Computed values

compound	case	method	shortest bond from adsorbate O to surface Pd [Å]
OH adsorbate on the clean (111) surface of palladium	intact molecule, surface coverage 0.95 nm^-2	vdW-DF2	2.21